DFT results

According to r2SCAN, amorphous Ti0.44Hf0.32Y0.24Ox (remark: a learned potential made the glass) has an εs of 23.3.

According to r²SCAN with HSE06's shift, amorphous Zn0.4Ga0.3Sn0.3Ox (remark: a learned potential made the glass) has a n (λ = 633 nm) of 2.008.

According to r2SCAN, amorphous Ge15As9Se50Te26 (remark: a learned potential made the glass) has an εs of 13.7.

According to r²SCAN+rVV10, amorphous Al-Zr-O-N (cation ratio Al:Zr = 79:21, N/(N+O) = 0.25) (remark: a learned potential made the glass) has a density ρ of 3.825 g/cm^3, an E of 177 GPa, a ⟨CN_cation⟩ of 4.81, a mean bond length of 1.924 Å and a formation energy E_f of -2.80 eV atom⁻¹.

At the r2SCAN level, amorphous Sn47Zn39In8Ge6 oxide (remark: a learned potential made the glass) shows an εs of 14.1.

At the r²SCAN with HSE06's shift level, amorphous Si0.72Li0.28Ox (remark: a learned potential made the glass) shows a calculated optical band gap (Tauc) of 7.07 eV and a n (λ = 633 nm) of 1.493.

According to r²SCAN+rVV10, amorphous Hf-La-Al-O-N (cation ratio Hf:La:Al = 82:10:8, N/(N+O) = 0.32) (remark: a learned potential made the glass) has a density ρ of 8.989 g/cm^3, an E of 145 GPa, a ⟨CN_cation⟩ of 5.96, a mean bond length of 2.155 Å and a formation energy E_f of -3.01 eV atom⁻¹.

According to r²SCAN+rVV10, amorphous Zr-Y-Sr-Hf-O-N (cation ratio Zr:Y:Sr:Hf = 40:25:23:12, N/(N+O) = 0.48) (remark: a learned potential made the glass) has a density ρ of 5.637 g/cm^3, an E of 103 GPa, a ⟨CN_cation⟩ of 5.65, a mean bond length of 2.300 Å and a formation energy E_f of -2.59 eV atom⁻¹.

At the r²SCAN+D3 level, amorphous Ga–Ge–Te–Se (13 at.% Ga, 31 at.% Ge, 13.4 at.% Te and 42.6 at.% Se) (remark: a learned potential made the glass) shows an energy of formation of -0.232 eV atom⁻¹.

According to r²SCAN+rVV10, amorphous La0.61Y0.2Ti0.19Ox (remark: a learned potential made the glass) has a density ρ of 5.708 g/cm^3, an E of 90.9 GPa, a ⟨CN_cation⟩ of 6.39, a mean bond length of 2.356 Å and a formation energy E_f of -3.68 eV atom⁻¹.

According to r²SCAN+D3, amorphous Sb19Te81 (remark: a learned potential made the glass) has a calculated bandgap without tail states of 0.79 eV.

According to r2SCAN, amorphous Si-B-O-N (cation ratio Si:B = 58:42, N/(N+O) = 0.47) (remark: a learned potential made the glass) has an εs of 5.08.

According to r2SCAN, amorphous Ge38Sb7S55 (remark: a learned potential made the glass) has an εs of 15.5.

According to r2SCAN, amorphous Mg0.54Si0.37Ti0.09Ox (remark: a learned potential made the glass) has an energy of formation of -2.954 eV atom⁻¹.

According to r2SCAN, amorphous W61N24B15 (remark: a learned potential made the glass) has a density ρ of 15.36 g/cm^3, a mean coordination number ⟨r⟩ of 9.78, a mean bond length of 2.584 Å and a formation energy E_f of 0.0471 eV atom⁻¹.

At the r2SCAN level, amorphous Al0.68Si0.2Sc0.12Ox (remark: a learned potential made the glass) shows an energy of formation of -3.138 eV atom⁻¹.

According to r²SCAN with HSE06's shift, amorphous As10Ge9Se81 (remark: a learned potential made the glass; this method failed a lab check: Tauc gap, between like materials) has a calculated optical band gap (Tauc) of 1.55 eV.

At the r2SCAN level, amorphous Si-Al-Mg-Ta-O-N (cation ratio Si:Al:Mg:Ta = 39:30:19:12, N/(N+O) = 0.2) (remark: a learned potential made the glass) shows an energy of formation of -2.573 eV atom⁻¹.

At the r²SCAN+rVV10 level, amorphous silicon-carbon (37 at.% Si and 63 at.% C, density 2.225 g/cm³) (remark: a learned potential made the glass) shows an E of 176 GPa, a mean bond length of 1.816 Å, a formation energy E_f of 0.499 eV atom⁻¹ and a mean normal stress (positive in compression) of -4.6 GPa.

According to r²SCAN+rVV10, amorphous Hf0.52Ba0.32Al0.16Ox (remark: a learned potential made the glass) has a density ρ of 6.909 g/cm^3, an E of 89.6 GPa, a ⟨CN_cation⟩ of 6.08, a mean bond length of 2.325 Å and a formation energy E_f of -3.52 eV atom⁻¹.

At the a learned potential level, amorphous Si58Y42 oxynitride with 34% N shows a density ρ of 3.912 g/cm^3, a number density n of 77.34 atoms/nm³ and a ⟨CN_cation⟩ of 5.105.

According to r2SCAN, amorphous SiNH (atomic ratio Si:N:H = 44:17:39, density 2.139 g/cm³) (remark: a learned potential made the glass) has an εs of 8.25.

According to r²SCAN with HSE06's shift, amorphous Zn0.66Sn0.23Ga0.11Ox (remark: a learned potential made the glass) has a n (λ = 633 nm) of 2.050.

According to r2SCAN, amorphous Si-O-N (N/(N+O) = 0.17) (remark: a learned potential made the glass) has a calculated band gap including tail states of 4.25 eV.

According to r²SCAN with HSE06's shift, amorphous In0.42Sn0.24Al0.22Zn0.12Ox (remark: a learned potential made the glass) has a n (λ = 633 nm) of 1.997.

According to r2SCAN, amorphous Nb0.17W0.12Te0.71Ox (remark: a learned potential made the glass) has an εs of 25.4.

According to r²SCAN+rVV10, amorphous Ta54Nb36Si10 oxide (remark: a learned potential made the glass) has a density ρ of 5.766 g/cm^3, an E of 81.6 GPa, a ⟨CN_cation⟩ of 5.39, a mean bond length of 1.925 Å and a formation energy E_f of -2.95 eV atom⁻¹.

At the r2SCAN level, amorphous In0.4Mg0.3Sn0.3Ox (remark: a learned potential made the glass) shows an εs of 14.1.

At the r²SCAN with HSE06's shift level, amorphous Al0.59Ge0.27Si0.14Ox (remark: a learned potential made the glass) shows a calculated optical band gap (Tauc) of 4.77 eV and a n (λ = 633 nm) of 1.692.

At the r2SCAN level, amorphous Hf56Y44 oxide (remark: a learned potential made the glass) shows an εs of 19.6.

According to r²SCAN with HSE06's shift, amorphous Sn0.68Si0.22Mg0.1Ox (remark: a learned potential made the glass) has a n (λ = 633 nm) of 1.912.

According to r²SCAN+rVV10, amorphous Ge0.59Bi0.3Ti0.11Ox (remark: a learned potential made the glass) has a density ρ of 5.611 g/cm^3, an E of 59.7 GPa, a ⟨CN_cation⟩ of 4.84, a mean bond length of 1.993 Å and a formation energy E_f of -1.82 eV atom⁻¹.